First-principles data

compound & space group & theory & L* (CIELAB colour) & a* value & CIELAB yellow-blue coordinate b* & colour coordinate C* (CIELAB) \\
\hline
Pa2InSb3 & P-4m2 & r²SCAN+rVV10 & 77 & 3 & 2 & 3 \\
Au1 Ca2 Pd3 & R-3m, no. 166 & r²SCAN & 80 & 1 & 5 & 6 \\
Sc8RhGa3 & P63mc & r²SCAN & 77 & -1 & 6 & 6 \\
Cu9 In2 Zr1 & R-3m, no. 166 & r²SCAN & 85 & -2 & 6 & 6 \\
Pd1 Sb4 & P21/c, no. 14 & r²SCAN+rVV10 & 79 & 1 & 0.00 & 1 \\
Hf1 In1 Ir1 Ru1 & F-43m, no. 216 & r²SCAN & 75 & 6 & 6 & 9 \\
Au1 La2 Pd3 Sb4 & P-4m2, no. 115 & r²SCAN & 78 & -2 & 3 & 3 \\
B1 Rh4 Y1 & P6/mmm, no. 191 & r²SCAN & 82 & 2 & -2 & 3 \\
Fe2 Sc1 Ta1 & P4/mmm, no. 123 & r²SCAN & 76 & 3 & -2 & 4 \\
Y2NiRuZn & Imm2 & r²SCAN & 77 & 1 & -5 & 5 \\
Ag1 Pt3 Si4 Y2 & P-4m2, no. 115 & r²SCAN & 70 & 8 & 2 & 8 \\
Au4 In2 Pd1 & Cmmm, no. 65 & r²SCAN & 82 & 1 & 1 & 2 \\
Cd7 Sc1 & Cmcm, no. 63 & r²SCAN & 84 & 2 & -2 & 3 \\
Al1 Cu5 Pd2 & Pbam, no. 55 & r²SCAN & 83 & 2 & 6 & 7 \\
Pb3 Yb1 & Pm-3m, no. 221 & r²SCAN & 92 & 2 & 2 & 3 \\
RuSbTe & Pmn21 & r²SCAN & 72 & -1 & -5 & 5 \\